DFT results

Formula & Space group & System & Method & Remark & Result \\
\hline
FeSi & Pm-3m & Mn substituting for Fe, 1 in 16 & PET-OMat-S (machine-learned potential) & - & substitution energy E$_{sub}$ 0.06 eV \\
Fe5Al8 & I-43m & - & rMS-RPBEl & doubtful: it includes the strain energy of another functional's geometry & formation enthalpy -0.25 eV atom⁻¹ \\
BaLaTi2O5 & P4/mmm & - & GGA-PBEsol & - & density of states N(E) averaged over approximately E$_{F}$ ± 0.4 eV 0.360 states/eV per atom \\
Ti2NbAl9 & Immm & - & HSE & - & density of states N(E) averaged over approximately E$_{F}$ ± 0.4 eV 0.288 states/eV per atom \\